First-principles data

FrAgH₂ in Fd3̄m / r2SCAN + spin-orbit coupling / valence spin splitting: 0.00 meV / valence spin splitting coefficient α: 0.00 eV Å / conduction spin splitting: 0.00 meV / conduction spin splitting coefficient α: 0.00 eV Å
Ca₆Te₅ in C2/m / r2SCAN + spin-orbit coupling / valence spin splitting: 0.00 meV / valence spin splitting coefficient α: 0.00 eV Å / conduction spin splitting: 0.00 meV / conduction spin splitting coefficient α: 0.00 eV Å
K₃CeSc₃Se₈ in R3̄m / r2SCAN + spin-orbit coupling / valence spin splitting: 0.00 meV / valence spin splitting coefficient α: 0.00 eV Å / conduction spin splitting: 0.00 meV / conduction spin splitting coefficient α: 0.00 eV Å
FrY(BH₄)₄ in I4₁/a / r2SCAN + spin-orbit coupling / valence spin splitting: 0.00 meV / valence spin splitting coefficient α: 0.00 eV Å / conduction spin splitting: 0.00 meV / conduction spin splitting coefficient α: 0.00 eV Å